Task: estimate the HSE06 result for the germanium–vacancy pair in diamond cubic Si (Fd-3m) (charge +1, spin 1/2, about Cs symmetry, nucleus: Si with 4 Si at 2.35 to 2.36 Å, 3.84 Å from the atom with the most spin, mean of 2 alike) (remark: sensitive to the k-mesh; the isotropic part lacks core polarization).
Answer: isotropic part of the ²⁹Si hyperfine tensor -27.0 MHz and anisotropic ²⁹Si hyperfine constant b (A∥ = a + 2b) -4.66 MHz